First-principles data

- Ru (P6_3/mmc, No. 194), ordered substitutional alloy with Ta occupying 1/16 of the Ru sites, neutral Ru15Ta cell of symmetry P-6m2, in tension along [0001], other stresses relaxed: DFT (r2SCAN) (remark: run without spin, though a magnetic state lies lower at the highest stress) distance between the Ru-Ru neighbours that the load stretches most (at 10% tensile strain) 2.853 Å, distance between the Ru-Ru neighbours that the load stretches most (at 11.2% tensile strain) 2.935 Å, distance between the Ru-Ru neighbours that the load stretches most (at 12.5% tensile strain) 3.015 Å, distance between the Ru-Ru neighbours that the load stretches most (at 15% tensile strain) 3.140 Å
- β-Si3N4(0001) with NH2 at 6.0 × 10¹⁴ cm⁻² and NH at 6.0 × 10¹⁴ cm⁻², reaction N-Zr(NH2)2(NMe2)* + NH3 → N-Zr(NH2)3* + HNMe2 (co-reactant's ligand exchange; following N-H* + Zr(NMe2)4 → N-Zr(NMe2)3* + HNMe2 and then N-Zr(NMe2)3* + NH3 → N-Zr(NH2)(NMe2)2* + HNMe2 and then N-Zr(NH2)(NMe2)2* + NH3 → N-Zr(NH2)2(NMe2)* + HNMe2; the grafted Zr is bonded to one N, one NH and one NH2 of the surface), 1.50 nm² cell: r²SCAN+rVV10 (remark: not checked against measurements; includes a rearrangement of the surface) adsorption energy before reaction (negative if bound) -0.72 eV